First-principles data

InP(001)-2×2:H, reaction Zn(CH3)2(g) + H* → ZnCH3* + CH4(g) (exchange with a surface group; the molecule's C atom bonds to the surface group's H atom, and the rest of the molecule stays on the surface) at a surface P atom, a single H on every dimer, surface cell of 1.39 nm²
functional: ωB97M-V//r²SCAN+rVV10
remark: not checked against measurements
adsorption energy before reaction (negative if bound): -0.61 eV
energy of the separated products relative to the separated reactants: -1.09 eV
energy of the adsorbed products relative to the separated reactants, before desorption: -1.36 eV
energy cost of desorbing the gaseous product from the surface: 0.27 eV

silicon (Fd-3m), ordered alloy with titanium at a site fraction x = 1/16 on the silicon sublattice, F-43m Si15Ti cell, zero net charge, (111)[11-2] shear deformation with all other strains free to relax
functional: DFT-r2SCAN
remark: the structure may change to another form before the highest stress
strain normal to the shear plane at 28% shear strain: -1.9 %

bare cobalt(0001), reaction MoO2Cl2 → MoO2Cl* + Cl* at a full inhibitor layer of 3-hexyne (bound by hexyne → C6H9* + ½ H2; 3.4 per nm²), less one molecule per cell,, 1.47 nm² surface unit cell
functional: optB88-vdW//r²SCAN+rVV10
remark: not checked against measurements; the reference layer relaxed to a lower form
reaction energy with the products still adsorbed, referenced to the separated reactants: -2.45 eV

zinc-blende ZnS(110), with one H2S for each top Zn, a third of them split into SH and H, Cl atom (in ClMoO2; bonded to Mo) of the adsorbed product of the step S-H* + MoO2Cl2 → S-MoO2Cl* + HCl, at a coverage of 0.82/nm²
functional: r²SCAN+rVV10
remark: the surface is metastable, as it has a lower form; the product may have lower forms
Cl–Mo bond length: 2.27 angstrom
Δz above the uppermost heavy atom of the adsorbate-free surface: 1.9 angstrom

aqueous conversion of [In(C2H8N2)2(H2O)2]³⁺ (octahedral, singlet, ligand bound by 4 amine N) to [In(C2H8N2)(C2H9N2)(OH)(H2O)2]³⁺ (octahedral, singlet, ligand bound by 3 amine N, protonated at amine N), balanced by liquid water; ligand, in any protonation state: ethylenediamine
functional: ωB97M-V/SMD//B3LYP-D4 with 12 explicit outer waters and a learned potential's vibrations
remark: not checked against measurements; unsure by about 10 kJ/mol
ΔG⦵ at 25 °C: 11.0 kJ/mol

bare Si0.5Ge0.5(100) slab with surface dimers buckled in a p(2 × 2) pattern, Al atom (in C4H10Al; bonded to 2 C, and to Ge of the surface) of reacted AlEt3 (split into C4H10Al (on Ge) and C2H5 (on Si)), at a coverage of 0.82/nm²
functional: r²SCAN ΔSCF on r²SCAN+rVV10 geometries
remark: not checked against measurements; one random arrangement of the alloy; other products may be lower
Al 2p3/2 binding energy shift with respect to Al bound to 3 C in gas-phase triethylaluminum: -0.91 eV
initial-state part of the Al 2p3/2 shift (relative to Al bonded to 3 C in gaseous AlEt3): 1.43 eV
final-state (screening) part of the Al 2p3/2 shift (relative to Al bonded to 3 C in gaseous AlEt3): -2.34 eV

wurtzite gallium nitride, complex of a Ge substitutional on Ga and a missing Ga atom (Ge(Ga)–v(Ga)), charge 0, spin 1, about C1 symmetry, nucleus: Ga with 4 N at 1.92 to 1.95 Å, 1.93 Å from the atom with the most spin
functional: DFT-HSE06
remark: the isotropic part lacks core polarization
⁶⁹Ga A-tensor eigenvalue of least magnitude: -45.1 MHz
intermediate-magnitude principal value of the ⁶⁹Ga hyperfine tensor: -48.9 MHz
gallium-69 hyperfine parameter along the principal axis of strongest coupling: -50.4 MHz

bare tungsten(110), reaction Mo(C6H6)2 → C12H11Mo* + H* (by C-H scission) at a full inhibitor layer of bis(dimethylamino)dimethylsilane (bound by SiMe2(NMe2)2 → SiC4H12N* + C2H6N*; 1.3 per nm²), in-plane cell area 1.48 nm², pressure of the gas 10 Pa
functional: transition-state theory on r²SCAN+rVV10
remark: not checked against measurements; a structure isn't fully relaxed; assumes that the H is carried off; the inhibitors move aside, over an unknown barrier; with estimated vibrations
log10 of net reaction events per site per second at 150 °C, disregarding competing reactions: -3.1
log10 of net reaction events per site per second at 250 °C, disregarding competing reactions: -2.7
log10 of net reaction events per site per second at 350 °C, disregarding competing reactions: -2.3

Ca+Zr co-substituted AlN in the zinc blende structure (cation site fractions: Ca 16.7%, Zr 16.7%), zero pressure, one Al32Ca8Zr8N48 SQS
functional: HSE06 on r²SCAN+rVV10 geometries
remark: this method missed its lab check
calculated energy gap (counting any defect levels): 2.81 eV

reaction of CH3C(O)OOH with Si(GeH3)(SiH3)2(SiH2OH) in water to give CH3COOH and Si(GeH3)(SiH3)2(OSiH2OH), non-ionized species at 1 mol·L⁻¹ in pure water, solvent not modeled explicitly
functional: ωB97M-V/SMD//B3LYP-D4
remark: checked against only a few measurements
Gibbs free energy of reaction at 25 °C: -502.3 kJ/mol
electronic reaction energy: -509.8 kJ/mol

gaseous Te(OMe)⁻, singlet, anion of: methoxotellurium
functional: ωB97X-D3(BJ)
stockholder (Hirshfeld) charge on Te: -0.60 e
methoxo ligand charge (Hirshfeld): -0.40 e

gaseous toluene, C atom (bonded to H and 2 C; the 3rd highest in binding energy of 3 such; one of 2 alike), free gas-phase molecule
functional: r²SCAN ΔSCF on r²SCAN+rVV10 geometries
carbon 1s ionisation energy referred to the vacuum level and calibrated against one measured line: 290.03 eV
C 1s binding energy shift relative to C bonded to 4 H in gas-phase CH4: -0.81 eV
C 1s CLS in the initial-state approximation, relative to C bonded to 4 H in an isolated CH4 molecule: 0.58 eV
final-state component ΔE_final of the C 1s shift from C bonded to 4 H in CH4 gas: -1.39 eV

hydroxyl-covered (0001) face of alpha-Al2O3 bearing 15.3 bridged OH groups per square nanometre, Hf atom (bonded to 4 O, and to 3 O of the surface) of intact adsorbed Hf(OMe)4, at a coverage of 0.73/nm²
functional: PBEsol ΔSCF on r²SCAN+rVV10 geometries
remark: its lab check passed, but had no case like this; its calibration, in a metal, may not carry over; less sure for a transition metal in a compound
Hf 4f7/2 XPS binding energy referred to the vacuum level of the surface before adsorption and calibrated to a single measured peak: 19.79 eV

N in place of one Al atom 5.8 Å below the Al-terminated RuAl(100) surface, N relaxes off the site
functional: BEEF-vdW on rescaled rev-vdW-DF2 geometries
remark: the same calculation in rev-vdW-DF2 missed its lab check on pure metals
substitution energy of N for Al (N referenced to gas-phase NH3 minus 3/2 H2, Al to solid Al): 4.84 eV

near-interface H_i at the GaN(0001)/Al2O3 interface, in GaN, 1.3 Å from the Ga-face GaN(0001)/Al2O3 interface (no. 1), bonded to 1 N for q = +1 and 1 Ga for q = -1
functional: DFT-HSE06
remark: one site in one model; a metastable level; the H stays a proton, with its electrons on the stack's own atoms; its depth differs with its charge; this method missed its lab check
0/-1 CTL relative to the GaN VBM: 2.08 eV
trap level (0/-1) below E_C of GaN: 1.13 eV
E_t − E_v (0/-1), a-Al2O3: 2.49 eV
CTL (0/-1) depth below the a-Al2O3 CBM: 2.95 eV

MgSiO3 (amorphous), reaction Mg-O + H2O → Mg-OH + H-O of one molecule with one Mg-O bond, at one 3.04 Å bond picked as typical, with the attacked Mg bonded to 5 O, and the leaving O to 2 Si at angles of 77° and 149° to the bond
functional: transition-state theory on r²SCAN+rVV10
remark: not checked against measurements; a learned potential made the glass; other bonds change too; includes the molecule's move from another atom, where it may react more easily; the attacked bond doesn't fully break; no tunnelling or back reaction
base-10 logarithm of the ZPE-inclusive rate prefactor in s⁻¹ at 25 °C: 13.5
base-10 logarithm of the ZPE-inclusive rate prefactor in s⁻¹ at 400 °C: 13.2
base-10 logarithm of the ZPE-inclusive rate prefactor in s⁻¹ at 900 °C: 13.2

reaction Mo((CH3)3CN)* → Mo* + (CH3)3CN* on Mo/N-terminated β-Mo2N(001)
functional: harmonic transition-state theory on RPBE//rev-vdW-DF2
remark: the program warned about an electronic state; the barrier may be too low, as DFT didn't follow the whole path
decadic logarithm of the forward rate coefficient in s⁻¹ at 200 °C: 3.2
decadic logarithm of the forward rate coefficient in s⁻¹ at 300 °C: 5.0
decadic logarithm of the forward rate coefficient in s⁻¹ at 400 °C: 6.2

grain-boundary H in fcc Cu (Σ9 asymmetric tilt, planes (111)/(-1-15), axis [1-10]), 1.00 nm² per solute atom
functional: DFT-PBEsol
remark: only its sign in r2SCAN was checked against measurements
change in ideal work of separation per segregant atom, Rice-Wang thermodynamic model, segregant remaining at its as-fractured site (negative if embrittling): -0.58 eV

bimolecular gas-phase abstraction step SiH3 + SnCl4 → SiH3Cl + SnCl3
functional: transition-state theory with Eckart tunneling on PW6B95-D3(BJ)//ωB97X-D3(BJ)
remark: overstated, as the saddle lies below the reactants
log₁₀ of the second-order rate constant (cm³ molecule⁻¹ s⁻¹) in the infinite-pressure limit at 100 °C: -12.4
log₁₀ of the second-order rate constant (cm³ molecule⁻¹ s⁻¹) in the infinite-pressure limit at 200 °C: -12.5
log₁₀ of the second-order rate constant (cm³ molecule⁻¹ s⁻¹) in the infinite-pressure limit at 300 °C: -12.6
log₁₀ of the second-order rate constant (cm³ molecule⁻¹ s⁻¹) in the infinite-pressure limit at 400 °C: -12.6

tetragonal (P42/nmc) ZrO2:Mg with Mg at a cation-site fraction of 3.12% and compensating V_O at an O-site fraction of 1.56%, Zr31MgO63 SQS supercell, one configuration, matched to the polar phase's (111) plane at 0% biaxial strain, own lowest-energy orientation
functional: r²SCAN+rVV10
remark: not checked against measurements
calculated energy gap (counting any defect levels): 4.51 eV

the gas-phase reaction SiPhCl3 → SiCl3 + Ph
functional: a collision-limit estimate on ωB97M-V//PBE0-D3(BJ)
remark: not checked against measurements
upper limit of log10 k∞ (k∞ in s⁻¹) at 200 °C: -28.7
upper limit of log10 k∞ (k∞ in s⁻¹) at 300 °C: -20.3
upper limit of log10 k∞ (k∞ in s⁻¹) at 400 °C: -14.4

interstitial molecular H2 in amorphous In-Ga-Zn-O with In:Ga:Zn of 1:1:2, mean over sites beside voids
functional: DD-PBE0 + transition-state theory with r²SCAN prefactors
remark: a learned potential made the glass; not checked against measurements
log10 of the lowest-energy-barrier H2 hop rate per second at 100 °C (charge 0): 0.0
log10 of the lowest-energy-barrier H2 hop rate per second at 250 °C (charge 0): 3.5
log10 of the lowest-energy-barrier H2 hop rate per second at 400 °C (charge 0): 5.5

Cu2O(100) with 5.6 bridging OH per nm² (a model of copper's native oxide), carrying the product of O-H* + RuO4 → O-RuO3(OH)*, reaction RuO3(OH)* + H2 → (RuO3(OH)·H2)* (with its H-H bond parted), 1.43 nm² surface unit cell
functional: optB88-vdW//r²SCAN+rVV10
remark: not checked against measurements; the precursor's own reaction is doubtful
E_a from the adsorbed state: 0.49 eV
transition-state energy relative to the separated reactants: 0.39 eV
reaction energy with the products still adsorbed, referenced to the separated reactants: -2.13 eV

Pt-Cu-In compound Pt2CuIn (P4/mmm), structure optimized with r2SCAN
functional: DFT-HSE06
a-axis ρ₀λ figure of merit in the constant-mean-free-path approximation: 16.6 ×10⁻¹⁶ Ω m²
ρλ along the c axis at constant λ: 10.2 ×10⁻¹⁶ Ω m²
ρλ (constant λ, from direction-averaged σ): 13.7 ×10⁻¹⁶ Ω m²

wurtzite AlN with Zn on 8.33% of the cation sites and Ti on 8.33% of the cation sites, (0001) film at +2% biaxial strain, one quasi-random Al40Zn4Ti4N48 cell
functional: DFT-PBEsol
remark: not checked against measurements
longitudinal bulk acoustic wave velocity along the c axis, open circuit: 9.20 km/s

interstitial Cl in a stack of orthorhombic Hf0.5Zr0.5O2 between TiN(111) electrodes with 5.6 more O per nm², 1.5 Å from the outermost electrode layer at interface 1, areal density 6.3×10¹³ cm⁻²
functional: DFT-r2SCAN
remark: one site in one model; the defect moves or rebonds away from this site
defect-induced gain in Bader electrons of the electrode: 0.46
shortest interatomic distance from the Cl atom to a bonded neighbor, Ti: 2.45 angstrom
Bader charge of the Cl atom: -0.82 e

sinoite (disilicon dinitride oxide), Y substitutional on Si (Y(Si)), under the most favourable growth conditions for the dopant, Δμ_Y = -4.18 eV and Δμ_Si = -1.6 eV relative to the elemental phases
functional: r²SCAN with HSE06 band edges + a polaron self-interaction correction
remark: not converged with the cell's size; not checked against measurements
formation energy (charge 0, Fermi level at VBM): 5.50 eV

peroxide O-O dimer (self-trapped holes, defect charge +2) in amorphous In-Ga-O (3:1 In:Ga), within a few Å of an O atom contributing to the VBM, initially threefold coordinated by In (2.02, 2.05, 2.10 Å), electron chemical potential at the CBM, perfect film as reference
functional: DFT-r2SCAN
remark: a learned potential made the glass; not checked against measurements, and a related check on crystals missed; one site in one model
E_form, charge state +2: 2.49 eV

Ir(EtCp)(cod) adsorbed on Ir(111) precovered with 7.4 O per nm², 1.61 nm² cell, cod: 1,5-cyclooctadiene
functional: rev-vdW-DF2
remark: this method missed its lab check on clean surfaces; includes a transfer of charge that depends on the cell, and is probably overstated
adsorption energy, with more negative values meaning stronger binding: -1.34 eV

NH3-mediated Zr–O bond scission in the ZrO2 model cluster Zr(OH)3-OZr(OH)3 in water, 3 extra explicit H2O, [etchant] = 1 M, incoming ligand coordinates to the metal first
functional: ωB97M-V/SMD//B3LYP-D4
remark: this method missed its lab check; the change with temperature is unreliable; the metal has fewer neighbors than in many solids, so may react far more easily than its film; the metal may hold too few waters; ωB97M-V's barriers on metals are below measured ones; forms with a further bridge, which can be much lower, were left out
activation free energy at 80 °C (largest rise from the reactants or any earlier minimum): 68.0 kJ/mol
base-10 logarithm of the per-bond Eyring rate in s⁻¹ at 80 °C and an etchant concentration of 1 mol L⁻¹: 2.8

(Be, Ta) co-doped anatase TiO2 (1 Be_Ti + 2 Ta_Ti in 8 f.u.), lowest-energy arrangement identified, zero stress, space group P1, ideal anatase setting with a ≤ b, monodomain, clamped (constant-strain) response at 0 K
functional: DFT-PBEsol
remark: the same calculation in r2SCAN+rVV10 missed its lab check; the cell is polar, so this may be a frozen ferroelectric's response
differential permittivity along b averaged over fields from −1 to +1 MV/cm: 54.3
induced polarisation along the b axis at 1 MV/cm, in the stiffer sense: 4.56 μC/cm²
energy storage density at 1 MV/cm along b, in the stiffer direction: 2.25 J/cm³
electric-field-induced polarisation under 1 MV/cm in the more polarisable sense of the b axis: 4.87 μC/cm²
stored energy density U under an electric field of 1 MV/cm in the more polarizable sense along b: 2.43 J/cm³

CH3C(C)CH adsorbed on the Si-terminated TaSi2(10-12) surface
functional: rev-vdW-DF2
net adsorbate charge (Bader partitioning of the electron density): -2.15 e
work-function difference between the surface with and without the adsorbate, one adsorbate per 1.53 nm²: -0.33 eV
highest harmonic wavenumber of the adsorbate: 3025 cm⁻¹